DFT results

clean Cu(111), reaction Hf(NMe2)4 → Hf(NMe2)3* + NMe2* (Hf(NMe2)4 = tetrakis(dimethylamido)hafnium) at a full inhibitor layer of butyltrihydroxysilane (bound by Si(nBu)(OH)3 → SiC4H11O3* + ½ H2; 5.4 per nm²), 1.48 nm² surface unit cell by r²SCAN+rVV10 (remark: not checked against measurements; a surface atom is drawn up, over an unknown barrier; from a constrained structure, not a true saddle; its electronic state is in doubt; the reference layer relaxed to a lower form) -> apparent activation energy relative to the separated reactants 3.37 eV, ETS − EIS, with the adsorbed state as initial state (IS) 3.92 eV
non-crystalline HfO2 with 6.7 surface OH groups per square nanometer, reaction O-H* + HfCl4 → O-HfCl3* + HCl at a full inhibitor layer of 1,2-ethanedithiol (bound by ethanedithiol + OH* → C2H5S2* + H2O; 3.3 per nm²), less one molecule per cell,, 1.19 nm² surface unit cell by r²SCAN+rVV10 (remark: not checked against measurements; an unconfirmed saddle; one patch of a glass that a learned potential made) -> apparent activation energy relative to the separated reactants -0.33 eV, ETS − EIS, with the adsorbed state as initial state (IS) 0.96 eV, ΔE‡ shift of the TS level by the inhibitor (inhibited − uninhibited, best site on each) 1.31 eV
clean W(110), reaction MoCl5 → MoCl4* + Cl* at a full inhibitor layer of benzoic acid (bound by PhCOOH → C7H5O2* + ½ H2; 2.0 per nm²), less one molecule per cell,, 1.48 nm² surface unit cell by r²SCAN+rVV10 (remark: not checked against measurements; from a constrained structure, not a true saddle) -> apparent activation energy relative to the separated reactants -7.04 eV, ΔE‡ shift of the TS level by the inhibitor (inhibited − uninhibited, best site on each) -0.28 eV
(0001)-oriented 4H-SiC whose topmost Si atoms each carry one chemisorbed H, reaction Si-H* + Mo(PhEt)2 → Si-Mo(PhEt)(PhEt·H)* (Mo(PhEt)2 = bis(ethylbenzene)molybdenum), 0.98 nm² surface unit cell by optB88-vdW//r²SCAN+rVV10 (remark: r2SCAN+rVV10 missed its lab check on barriers; a higher saddle may lie on the way; a lower path may exist; a structure isn't fully relaxed; crowded by its periodic images; on the hexagonally stacked one of this polytype's two terraces; other bonds change too) -> apparent activation energy relative to the separated reactants 2.06 eV
clean Ru(10-10), reaction Ru(EtCp)2 → Ru(EtCp)* + EtCp* (Ru(EtCp)2 = bis(ethylcyclopentadienyl)ruthenium), 0.92 nm² surface unit cell by rev-vdW-DF2//r²SCAN+rVV10 (remark: r2SCAN+rVV10 missed its lab check on barriers; a higher saddle may lie on the way; crowded by its periodic images; its electronic state is in doubt; r2SCAN+rVV10's magnetism here may be an artefact; the saddle may be that of another motion) -> apparent activation energy relative to the separated reactants -2.75 eV
clean TiN(100) surface, reaction C4H10O3P* + H2O → BuPO3H2 + OH* at a full inhibitor layer of butylphosphonic acid (bound by BuPO3H2 → PC4H10O3* + ½ H2; 5.6 per nm²), 1.78 nm² surface unit cell by rev-vdW-DF2//r²SCAN+rVV10 (remark: r2SCAN+rVV10 missed its lab check on layers' densities and losses; a higher saddle may lie on the way) -> apparent activation energy relative to the separated reactants 1.63 eV
amorphous MoO3 with 4.1 × 10¹⁴ OH/cm² (model of Mo native oxide), reaction O-H* + Ru(EtCp)2 → O-Ru(EtCp)* + EtCpH (Ru(EtCp)2 = bis(ethylcyclopentadienyl)ruthenium) at a full inhibitor layer of bis(dimethylamino)dimethylsilane (bound by SiMe2(NMe2)2 + H* → SiC4H12N* + C2H7N; 2.0 per nm²), less one molecule per cell,, 1.46 nm² surface unit cell by rev-vdW-DF2//r²SCAN+rVV10 (remark: not checked against measurements; from a constrained structure, not a true saddle; one patch of a glass that a learned potential made) -> apparent activation energy relative to the separated reactants 0.93 eV, ΔE‡ shift of the TS level by the inhibitor (inhibited − uninhibited, best site on each) 0.91 eV
bare Rh(111), reaction MoO2Cl2 → MoO2Cl* + Cl* at a full inhibitor layer of (dimethylamino)trimethylsilane (bound by SiMe3(NMe2) → SiC5H14N* + ½ H2; 2.0 per nm²), 0.99 nm² cell by optB88-vdW//r²SCAN+rVV10 (remark: not checked against measurements; its electronic state is in doubt; r2SCAN+rVV10's magnetism here may be an artefact) -> apparent activation energy relative to the separated reactants -0.78 eV, ETS − EIS, with the adsorbed state as initial state (IS) 0.95 eV, reaction energy before product desorption, relative to the separated reactants -2.25 eV
amorphous Ta2O5 with 4.7 OH per nm², carrying the product of Ru(PhEt)(Et-chd) → RuC8H12* + C8H10* (and then C8H10 leaves to the gas), reaction Ru(Et-chd)* + H2 → Ru(H2)* + Et-chd (with the co-reactant's H-H bond parted), 1.27 nm² cell by HSE06-D3(BJ)//r²SCAN+rVV10 (remark: not checked against measurements; a barrierless path may exist; a higher saddle may lie on the way; a lower path may exist; one patch of a glass that a learned potential made; the precursor's own reaction is doubtful; the slab has a lower form) -> apparent activation energy relative to the separated reactants 0.99 eV
Mo(110), with half a layer of O in threefold hollows (2×1), reaction [C6H6N]* + HfCl4 → Cl* + [C6H6N]HfCl3* at a full inhibitor layer of aniline (bound by aniline → C6H6N* + ½ H2; 3.9 per nm²), less one molecule per cell,, 1.82 nm² cell by rev-vdW-DF2//r²SCAN+rVV10 (remark: not checked against measurements; the top may be a constrained point on the way into the layer) -> apparent activation energy relative to the separated reactants 0.19 eV
hydroxylated hexagonal La2O3(0001), with 10.0 OH per nm², reaction O-H* + Ru(EtCp)2 → O-Ru(EtCp)* + EtCpH (Ru(EtCp)2 = bis(ethylcyclopentadienyl)ruthenium) at a full inhibitor layer of aniline (bound by aniline + OH* → C6H6N* + H2O; 3.3 per nm²), less one molecule per cell,, 1.20 nm² cell by r²SCAN+rVV10 (remark: not checked against measurements; the slab has a lower form; the surface has many forms, and lower ones may exist) -> apparent activation energy relative to the separated reactants 1.80 eV, ETS − EIS, with the adsorbed state as initial state (IS) 2.75 eV, ΔE‡ shift of the TS level by the inhibitor (inhibited − uninhibited, best site on each) 0.50 eV
non-crystalline Al2O3 with 7.2 surface OH groups per square nanometer, reaction O-H* + MoCl5 → O-MoCl4* + HCl at a full inhibitor layer of octylphosphonic acid (bound by OctPO3H2 → OctPO3H2*; 4.5 per nm²), less one molecule per cell,, 1.11 nm² surface unit cell by r²SCAN+rVV10 (remark: not checked against measurements; from a constrained structure, not a true saddle; one patch of a glass that a learned potential made; the reference layer relaxed to a lower form; the slab has a lower form; the true top may be higher) -> apparent activation energy relative to the separated reactants 0.13 eV, ETS − EIS, with the adsorbed state as initial state (IS) 1.19 eV, ΔE‡ shift of the TS level by the inhibitor (inhibited − uninhibited, best site on each) 1.44 eV
clean Co(0001), reaction [C4H9O3P]H* + Ru(EtCp)2 → [C4H9O3P]Ru(EtCp)* + EtCpH (Ru(EtCp)2 = bis(ethylcyclopentadienyl)ruthenium) at a full inhibitor layer of butylphosphonic acid (bound by BuPO3H2 → PC4H10O3* + ½ H2; 5.4 per nm²), less one molecule per cell,, 1.47 nm² surface unit cell by r²SCAN+rVV10 (remark: not checked against measurements; from a constrained structure, not a true saddle) -> apparent activation energy relative to the separated reactants 3.28 eV, ETS − EIS, with the adsorbed state as initial state (IS) 3.89 eV
amorphous Si3N4 surface with 4.3 F atoms and 4.3 NH groups per nm², reaction Mo(PhEt)2 → Mo(PhEt)* + PhEt (Mo(PhEt)2 = bis(ethylbenzene)molybdenum), 1.16 nm² surface unit cell by r²SCAN+rVV10 (remark: this method missed its lab check on barriers; a lower path may exist; a structure isn't fully relaxed; from a constrained structure, not a true saddle; its edge-sharing tetrahedra may be unusually reactive; one patch of a glass that a learned potential made; the slab has a lower form) -> apparent activation energy relative to the separated reactants 1.02 eV
non-crystalline SiO2 with 4.1 surface OH groups per square nanometer, reaction O-[C3H9Si]* + Mo(MeCp)(CO)2(NO) → O-Mo(CO)2(NO)* + [C3H9Si]MeCp (Mo(MeCp)(CO)2(NO) = dicarbonyl(methylcyclopentadienyl)(nitrosyl)molybdenum) at a full inhibitor layer of (dimethylamino)trimethylsilane (bound by SiMe3(NMe2) + H* → SiC3H9* + C2H7N; 2.8 per nm²), 1.45 nm² surface unit cell by HSE06-D3(BJ)//r²SCAN+rVV10 (remark: not checked against measurements; from a constrained structure, not a true saddle; one patch of a glass that a learned potential made; the slab has a lower form) -> apparent activation energy relative to the separated reactants 3.78 eV, ETS − EIS, with the adsorbed state as initial state (IS) 4.43 eV
bare CoSi2(111), ending in a Si-Co-Si trilayer, reaction MoF6 → MoF5* + F*, 1.10 nm² cell by RPBE//r²SCAN+rVV10 (remark: r2SCAN+rVV10 missed its lab check on barriers; a higher saddle may lie on the way; a lower path may exist; a structure isn't fully relaxed; other bonds change too; the saddle covers only part of the step; the saddle may be that of another motion) -> apparent activation energy relative to the separated reactants -0.54 eV
bare NiAl(110), reaction Ru(dmbd)(CO)3 → Ru(dmbd)(CO)2* + CO* (Ru(dmbd)(CO)3 = tricarbonyl(2,3-dimethylbutadiene)ruthenium), 0.92 nm² cell by rev-vdW-DF2//r²SCAN+rVV10 (remark: r2SCAN+rVV10 missed its lab check on barriers; a higher saddle may lie on the way) -> apparent activation energy relative to the separated reactants -1.21 eV
bare NiSi(010), in the setting Pnma, whose b is the shortest axis, reaction Hf(NMe2)4 → C8H23HfN4* + H* (by C-H scission; Hf(NMe2)4 = tetrakis(dimethylamido)hafnium) at a full inhibitor layer of butanethiol (bound by BuSH → C4H9S* + H*; 4.4 per nm²), less one molecule per cell,, 1.13 nm² cell by optB88-vdW//r²SCAN+rVV10 (remark: not checked against measurements; the inhibitors move aside, over an unknown barrier; the reference layer relaxed to a lower form; the slab has a lower form) -> apparent activation energy relative to the separated reactants 1.00 eV, ΔE‡ shift of the TS level by the inhibitor (inhibited − uninhibited, best site on each) 2.57 eV
clean Pt(111), reaction [C5H4N]* + MoO2Cl2 → Cl* + [C5H4N]MoO2Cl* at a full inhibitor layer of pyridine (bound by pyridine → C5H4N* + ½ H2; 4.2 per nm²), 1.67 nm² surface unit cell by optB88-vdW//r²SCAN+rVV10 (remark: not checked against measurements; an unconfirmed saddle) -> apparent activation energy relative to the separated reactants 0.92 eV